EuPtSi (#62)
functional: r²SCAN
total magnetic moment per atom: 0.00 μB per atom

Sc6RhTe2 (P-62m)
functional: GGA-PBE
mass per unit volume: 5.22 g/cm3
ΔE vs. competing phases: -15 meV per atom
cohesion energy: 4.71 eV per atom
DOS at E<sub>F</sub>: 1.27 per eV per atom

KCaCl3 (R3c)
functional: r2SCAN+rVV10
calculated bandgap: 6.06 eV

AgBi<sub>3</sub>S<sub>5</sub> (#12)
functional: LDA
mass per unit volume: 7.11 g/cm3
observed: density = 6.8 g/cm³ (pycnometer)

F<sub>4</sub>FeLi<sub>2</sub> (#5)
functional: r2SCAN+U
volume: 10.7 Å^3/atom

MnNiS<sub>2</sub> (#156)
functional: r²SCAN
max. atomic moment: 4.01 μB
μ<sub>0M</sub>: 0.53 T
absolute DOS spin polarization at E<sub>F</sub>: 89 %
lowest energy among non-FM spin configurations, referenced to FM: 42 meV per magnetic atom

lanthanum cobaltate (LaCoO<sub>3</sub>) (#62), ISPIN = 1
functional: r2SCAN+U
mass per unit volume: 7.39 g/cm3
observed: LaCoO3 (R-3c): density = 7.28 g/cm³ (298 K, theoretical density from lattice constants)

O<sub>6</sub>Si<sub>2</sub>Ti (#43)
functional: r²SCAN
ΔE<sub>f</sub>: -3.06 eV per atom